Simulation summary

The reaction O-H* + MoF6 → O-MoF5* + HF at a full inhibitor layer of ethanol (bound by EtOH + OH* → C2H5O* + H2O; 5.4 per nm²) on a-Al2O3 with a surface OH coverage of 7.2 per nm² (1.11 nm² cell) was studied in optB88-vdW//r2SCAN+rVV10 (remark: not checked against measurements; from a constrained structure, not a true saddle; one patch of a glass that a learned potential made; the slab has a lower form), where its TS energy relative to separated reactants equals -0.01 eV, its activation barrier relative to the adsorbed state equals 0.60 eV and its TS energy on the inhibited surface relative to that on the uninhibited surface, each at its best site equals 0.92 eV.
Within optB88-vdW//r2SCAN+rVV10, the reaction O-H* + RuCpEt(CO)2 → O-Ru(C5H5)(CO)2* + C2H6 (RuCpEt(CO)2 = dicarbonyl(cyclopentadienyl)(ethyl)ruthenium) at a full inhibitor layer of bis(dimethylamino)dimethylsilane (bound by SiMe2(NMe2)2 + H* → SiC4H12N* + C2H7N; 0.7 per nm²) on model SiOCH: methylated a-SiO2, 2.8 Si-CH3 nm⁻², 1.4 OH nm⁻² (1.45 nm² cell) (remark: not checked against measurements; an unconfirmed saddle; one patch of a glass that a learned potential made; the slab may have a lower form) is found to have a TS energy relative to separated reactants of 1.31 eV, an activation barrier relative to the adsorbed state of 2.19 eV and a TS energy on the inhibited surface relative to that on the uninhibited surface, each at its best site of 0.74 eV.